orthorhombic Hf₂ZrPd₄Si₄ (Immm) / SevenNet-l3i5 (machine-learned potential) (remark: without LO-TO splitting) / highest zone-center phonon frequency 380 cm⁻¹
tetragonal ordered Ta₀.₈₇₅Nb₀.₁₂₅ (I4/mmm), (100) slab, film 7.0 angstroms in thickness / PBEsol / calculated band gap 0.00 eV